Compound  Symmetry  System  Theory  Remark  Result  experimental value
MgSc2Pd3 (10-10) surface  #164  4.0 Å slab  MACE-MPA-0 (machine-learned potential)  -  γ_surf 1.26 J m⁻²  -
BiSbSeTe2  #166  ultrathin sheet, 1L  MACE-MPA-0+D3(BJ) (machine-learned potential)  -  E_form -0.18 eV per atom  -
Ca2AuZn4Si3  #115  neutral Si vacancy (V_Si) (8-fold site), 30-atom supercell, referenced to the pure elements  PBEsol  -  formation energy E_f 1.44 eV  -
VZnGa2  -  (100)-cut slab, t ≈ 9 Å, outermost V atoms replaced with Mo  HSE06  -  calculated band gap 0.00 eV  -
CoCuAl2 (110) surface  #225  8.2 Å slab  MVS  -  average DOS within approximately ±0.2 eV of the Fermi level 0.549 states/eV per atom  -
Hf2Zr3S7Se3  Cm  sheet, 1 layer  MS0  doubtful: it includes the strain energy of another functional's geometry  E_form -1.59 eV per atom  -
CaY2Pd  #123  Sc atom occupying an Y lattice site (Sc_Y), 1 out of 16  HSE06  -  average DOS within approximately ±0.4 eV of the Fermi level 0.746 states/eV per atom  -
AuAgIn (110) surface  #107  10.1 Å slab  PBEsol  -  γ_surf 0.57 J m⁻²  -
ordered Cd0.25Hg0.5Zn0.25S  #156  -  r2SCAN  -  E_form -0.54 eV per atom  -
ordered WSe1.5Te0.5  -  ultrathin sheet  HSE03  doubtful  CBM depth below vacuum 5.09 eV  -
MgAuCu2  #123  neutral interstitial N atom (N_i), 32 atoms per supercell  r2SCAN+SOC  -  average DOS within approximately ±0.4 eV of the Fermi level 0.310 states/eV per atom  -
Pb2InGa3O8  R-3m  -  HSE06  -  energy of mixing ΔE_mix (reference states: PbIn2O4 and PbGa2O4, both in space group Fd-3m) -18.73 meV/atom  -
X1-La2SiO5  -  Ba atom occupying a La lattice site (Ba_La) (7-fold site), 1 out of 8  r2SCAN0  -  calculated max. energy gap near EF 3.845 eV; calculated occupied-unoccupied gap 3.176 eV; total magnetization of the cell 1 Bohr magnetons; maximum local spin moment 0.704 Bohr magnetons  La2SiO5 (P21/c): optical gap 4.94 eV (undoped, indirect Tauc plot, diffuse reflectance)
Ta3GeSi5  #5  -  rev-vdW-DF2  doubtful: it includes the strain energy of another functional's geometry  E_form -0.38 eV per atom  -
Fr2KAlCl6  Fm-3m  (110) surface, 7.5 Å film  HSE06  -  calculated band gap 5.21 eV  -
Ta4AuC2As (11-20) surface  #187  6.5 Å slab  HSE06  -  average DOS within approximately ±0.2 eV of the Fermi level 0.406 states/eV per atom  -
Au6Ag5Ge  Immm  neutral Ag-on-Au antisite (next to 6 Ag, 4 Au and 2 Ge), 36-atom cell, from the pure elements  vdW-DF-C09  doubtful: it includes the strain energy of another functional's geometry  formation energy E_f 0.05 eV  -
HfPdSi  #62  neutral Pd on the Si site (Pd_Si), 24-atom supercell, referenced to the pure elements  PET-OMat-S (machine-learned potential)  -  formation energy E_f 1.29 eV  -
Rb2PdSSe (100) surface  #36  7.4 Å slab  HISS  -  ionization potential 3.12 eV  -
Sr2In2O5  C2/m  (100) surface, 19.2 Å film  r2SCAN+rVV10  -  ionization potential 4.16 eV  -
Ti2MoAu  P4/mmm  (110) surface, 4.5 Å film  HSEsol  -  workfunction 4.29 eV  -
ordered Mg0.4Zn0.6S0.2Se0.8 (11-20) surface  #160  8.0 Å slab  LDA  -  CBM depth below vacuum 3.63 eV  -
TaMo6 (0001) surface  #166  12.7 Å slab  r2SCAN  -  average DOS within approximately ±0.2 eV of the Fermi level 0.895 states/eV per atom  -
Zr3N2  #160  neutral N vacancy (V_N) (site 2 of 2), nitrogen-rich, 35 atoms/cell  PBEsol  -  formation energy E_f 3.18 eV  -
K3BAs2  C2/c  Te substituting for As, 1 in 8  PET-OMat-S (machine-learned potential)  -  energy of substitution 0.18 eV  -
Hf2Si  -  (100)-cut slab, t ≈ 10 Å, outermost Hf atoms replaced with Nb  WC  -  workfunction 3.70 eV  -
MgFe2  P63/mmc  -  r2SCAN  -  mean atomic volume 14.5 Å³/atom  -
MgYNiCu  #216  neutral Cu vacancy (V_Cu), 32 atoms per supercell  HSE06  -  average DOS within approximately ±0.4 eV of the Fermi level 0.546 states/eV per atom  -
HfZrTi2N4  P4mm  (110) surface, 4.4 Å film  r2SCAN+rVV10  -  average DOS within approximately ±0.2 eV of the Fermi level 0.456 states/eV per atom  -
LaYRu2Zn  #44  neutral Y on the Zn site (Y_Zn), 30 atoms per supercell  HSE06  -  average DOS within approximately ±0.4 eV of the Fermi level 0.462 states/eV per atom  -
Ba4ZnHgO6  Cc  -  HSE06  -  average bond length from Zn to its 4 closest atoms 2.010 Å; average bond length from Hg to its 4 closest atoms 2.232 Å  -
BaMg2As2  I4/mmm  (100) surface, 4.3 Å film  LDA  doubtful: it includes the strain energy of another functional's geometry  γ_surf 0.73 J m⁻²  -